First-principles data

formula	space group	case	theory	remark	result
amorphous In-Ga mixed oxide with a molar In-to-Ga ratio of 1:5	-	O atom (of a hydroxyl; neighbours Ga at 1.94 Å (which has 5 O), Ga at 2.16 Å (5 O); H at 0.978 Å; 0.98 Å from the defect) at interstitial H (charge -1; as a hydroxyl; nearest metals Ga at 2.6 Å, Ga at 2.6 Å, Ga at 2.7 Å, Ga at 2.8 Å and Ga at 2.8 Å)	r2SCAN ΔSCF	a learned potential made the glass; metals trap two of the electrons, and in HSE06 such forms are almost never as stable as charge +1; includes a lasting rearrangement of the glass; without the cell's charged background, about 0.2 eV higher per unit of positive charge	ΔBE(O 1s) relative to the O mean in the defect-free film 0.28 eV
otherwise H-covered Si(110)	-	reaction SiH2CH3* + H* → SiH2* + CH4(g) (elimination from an adsorbed fragment; the group's CH3 leaves with the other site's H) at two bonded surface atoms (Si-SiH2CH3 and Si-H), 1.25 nm² cell	HSE06-D3(BJ)//r2SCAN+rVV10 with a ωB97M-V cluster correction	not checked against measurements; other bonds change too; the path's product lies well above the lowest	reaction energy ΔE with the products at infinite separation 2.61 eV; desorption energy of the gaseous byproduct 0.14 eV
4H-CSi	P6_3mc	nitrogen–oxygen complex (N_{i}–O_{i}), 4H polytype, charge 0, spin 1/2, about Cs symmetry, nucleus: Si with 4 C at 1.84 to 1.89 Å, 2.67 Å from the atom with the most spin, mean of 2 alike	HSE06	this charge is never the stable one	N↑ − N↓ in the atom's Voronoi cell 0.069 electrons; s contribution to the site's PAW-sphere spin magnetisation 0.011 electrons; Np↑ − Np↓ in the atom's PAW sphere 0.044 electrons; atomic d spin population ρd (PAW sphere) 0.009 electrons
gas-phase dissociation FeCpH(CO) → FeCp(CO) + H	-	-	PBE0-D3(BJ)//ωB97X-D3(BJ)	not checked against measurements	bond dissociation energy at 0 K 2.09 eV
IrCuB	Fdd2	r2SCAN structure, axes c < a < b	LAK + Boltzmann transport with a constant mean free path	the same calculation in r2SCAN missed its lab check	ordinary RH at 295 K (H ∥ a, low-field limit, negative if electron-like) 1.53 ×10⁻¹⁰ m³/C; ordinary RH (B ∥ b, B → 0, 295 K) -3.33 ×10⁻¹⁰ m³/C; ordinary weak-field Hall coefficient at 295 K with the field along the c axis (negative for electron-like carriers) 2.74 ×10⁻¹⁰ m³/C; ordinary ⟨RH⟩ (295 K, B → 0, orientation average) 0.315 ×10⁻¹⁰ m³/C
gaseous ZnCl(NC4H8)	-	NC4H8: pyrrolidino	PBE0-D3(BJ)	-	permanent dipole moment 2.35 D; HOMO level -6.15 eV; calculated E_gap (HOMO-LUMO) 5.27 eV; E_ZPE 315.1 kJ/mol; standard molar entropy at 298 K 382 J/(mol K); harmonic frequency of the mode with the highest IR intensity 2946 cm⁻¹
a-InGaZnO4	-	O atom (bonded to 2 In, 1 Ga and 1 Zn; 3.08 Å from the defect) at an O vacancy holding two H (charge +2; as one H on metal and a hydroxyl; the missing O was bonded to 3 In and 1 Zn; nearest metals In at 2.0 Å, In at 2.3 Å, In at 2.4 Å, Zn at 2.4 Å and Zn at 3.0 Å)	LAK on r2SCAN geometries	such values missed their lab check; a learned potential made the glass	¹⁷O quadrupole coupling C_Q (eQV_zz/h) -2.89 MHz
amorphous SiO2 surface with an OH density of 4.1 nm⁻²	-	Mo(CO)6 adsorbed on a full inhibitor layer of trimethoxy(phenyl)silane (bound by SiPh(OMe)3 + H* → SiC8H11O2* + CH4O; 2.1 per nm²), less one molecule per cell,, 1.45 nm² cell	r2SCAN+rVV10	not checked against measurements; one patch of a glass that a learned potential made; the reference layer relaxed to a lower form; the slab has a lower form	adsorption energy for molecular (undissociated) adsorption, negative if favourable -0.74 eV